With scalar-relativistic MP2, we obtain for the Mn + Ta system (two neutral atoms in free space) (lowest electronic state found, relative to the separate atoms) (remark: not checked against measurements; lacks spin-orbit coupling, which matters here; far from CCSD(T), as second order isn't enough) an E_int at R = 1.5 Å of -7.328 eV and an E_int at R = 1.6 Å of -9.936 eV.
Calculations on the O + Au system (two neutral atoms in free space) (lowest electronic state found, relative to the separate atoms) with scalar-relativistic MP2 (remark: not checked against measurements) yield an E_int at R = 1.8 Å of -1.802 eV.
Calculations on the N + Ga system (two neutral atoms in free space) (lowest electronic state found, relative to the separate atoms) with scalar-relativistic ωB97M-V (remark: not checked against measurements) yield an E_int at R = 0.4 Å of 861.4 eV, an E_int at R = 0.45 Å of 603.6 eV, an E_int at R = 0.5 Å of 431.3 eV, an E_int at R = 0.6 Å of 233.7 eV, an E_int at R = 0.7 Å of 135.2 eV and an E_int at R = 0.8 Å of 81.34 eV.
Calculations on the V + W system (two neutral atoms in free space) (lowest electronic state found, relative to the separate atoms) with scalar-relativistic ωB97M-V (remark: not checked against measurements; lacks spin-orbit coupling, which matters here) yield an E_int at R = 1 Å of 121.6 eV, an E_int at R = 1.1 Å of 70.37 eV, an E_int at R = 1.2 Å of 39.64 eV, an E_int at R = 1.3 Å of 21.15 eV, an E_int at R = 1.4 Å of 10.32 eV and an E_int at R = 1.5 Å of 4.358 eV.
With scalar-relativistic r2SCAN, we obtain for the Cl + Ir system (two neutral atoms in free space) (lowest electronic state found, relative to the separate atoms) (remark: not checked against measurements; lacks spin-orbit coupling, which matters here) an E_int at R = 1 Å of 130.3 eV, an E_int at R = 1.1 Å of 79.40 eV, an E_int at R = 1.2 Å of 48.21 eV, an E_int at R = 1.3 Å of 28.62 eV, an E_int at R = 1.4 Å of 16.12 eV and an E_int at R = 1.5 Å of 8.126 eV.
With scalar-relativistic LDA, we obtain for the Ne + Ge system (two neutral atoms in free space) (lowest electronic state found, relative to the separate atoms) (remark: not checked against measurements) an E_int at R = 1.6 Å of 2.794 eV, an E_int at R = 1.8 Å of 1.088 eV, an E_int at R = 2 Å of 0.355 eV, an E_int at R = 2.2 Å of 0.052 eV, an E_int at R = 2.4 Å of -0.059 eV and an E_int at R = 2.6 Å of -0.086 eV.
With scalar-relativistic LDA, we obtain for the Mg + Te system (two neutral atoms in free space) (lowest electronic state found, relative to the separate atoms) (remark: not checked against measurements) an E_int at R = 2 Å of -0.545 eV, an E_int at R = 2.2 Å of -1.868 eV and an E_int at R = 2.4 Å of -2.238 eV.
Calculations on the Kr + Au system (two neutral atoms in free space) (lowest electronic state found, relative to the separate atoms) with scalar-relativistic LDA (remark: not checked against measurements) yield an E_int at R = 0.8 Å of 621.9 eV, an E_int at R = 0.9 Å of 381.4 eV, an E_int at R = 1 Å of 236.4 eV, an E_int at R = 1.1 Å of 148.7 eV, an E_int at R = 1.2 Å of 94.95 eV and an E_int at R = 1.3 Å of 61.20 eV.
With scalar-relativistic MP2, we obtain for an isolated neutral Ge–Ge atom pair (lowest electronic state found, relative to the separate atoms) (remark: not checked against measurements) an E_int at R = 1.3 Å of 23.78 eV, an E_int at R = 1.4 Å of 14.23 eV, an E_int at R = 1.5 Å of 7.965 eV, an E_int at R = 1.6 Å of 3.869 eV, an E_int at R = 1.8 Å of -0.414 eV and an E_int at R = 2 Å of -2.100 eV.
Calculations on the Rb + Ba system (two neutral atoms in free space) (lowest electronic state found, relative to the separate atoms) with scalar-relativistic ωB97M-V (remark: not checked against measurements) yield an E_int at R = 1.4 Å of 69.97 eV, an E_int at R = 1.5 Å of 50.95 eV, an E_int at R = 1.6 Å of 37.07 eV, an E_int at R = 1.8 Å of 20.20 eV, an E_int at R = 2 Å of 11.34 eV and an E_int at R = 2.2 Å of 6.430 eV.
With scalar-relativistic CCSD(T), we obtain for the N + Xe system (two neutral atoms in free space) (lowest electronic state found, relative to the separate atoms) (remark: not checked against measurements) an E_int at R = 1.1 Å of 47.23 eV, an E_int at R = 1.2 Å of 29.62 eV, an E_int at R = 1.3 Å of 18.63 eV, an E_int at R = 1.4 Å of 11.87 eV, an E_int at R = 1.5 Å of 7.764 eV and an E_int at R = 1.6 Å of 5.300 eV.
Calculations on the Ti + Zr system (two neutral atoms in free space) (lowest electronic state found, relative to the separate atoms) with scalar-relativistic ωB97M-V (remark: not checked against measurements) yield an E_int at R = 1.2 Å of 44.54 eV, an E_int at R = 1.3 Å of 26.84 eV, an E_int at R = 1.4 Å of 15.48 eV, an E_int at R = 1.5 Å of 8.304 eV, an E_int at R = 1.6 Å of 3.955 eV and an E_int at R = 1.8 Å of 0.077 eV.
With scalar-relativistic r2SCAN, we obtain for the Rh + I system (two neutral atoms in free space) (lowest electronic state found, relative to the separate atoms) (remark: not checked against measurements) an E_int at R = 1.4 Å of 44.68 eV, an E_int at R = 1.5 Å of 27.60 eV, an E_int at R = 1.6 Å of 16.53 eV, an E_int at R = 1.8 Å of 4.657 eV, an E_int at R = 2 Å of -0.279 eV and an E_int at R = 2.2 Å of -2.213 eV.
Calculations on an isolated pair of neutral F and Ti atoms (lowest electronic state found, relative to the separate atoms) with scalar-relativistic ωB97M-V (remark: not checked against measurements) yield an E_int at R = 0.9 Å of 46.76 eV, an E_int at R = 1 Å of 27.44 eV, an E_int at R = 1.1 Å of 14.80 eV, an E_int at R = 1.2 Å of 6.402 eV, an E_int at R = 1.3 Å of 0.990 eV and an E_int at R = 1.4 Å of -2.315 eV.
With scalar-relativistic CCSD(T), we obtain for an isolated pair of neutral Cu and Ga atoms (lowest electronic state found, relative to the separate atoms) (remark: not checked against measurements) an E_int at R = 1.6 Å of 3.763 eV, an E_int at R = 1.8 Å of -0.054 eV and an E_int at R = 2 Å of -1.587 eV.
With scalar-relativistic CCSD(T), we obtain for the Tc + Cd system (two neutral atoms in free space) (lowest electronic state found, relative to the separate atoms) (remark: not checked against measurements) an E_int at R = 1.6 Å of 20.52 eV, an E_int at R = 1.8 Å of 9.279 eV, an E_int at R = 2 Å of 4.207 eV, an E_int at R = 2.2 Å of 1.699 eV, an E_int at R = 2.4 Å of 0.604 eV and an E_int at R = 2.6 Å of 0.199 eV.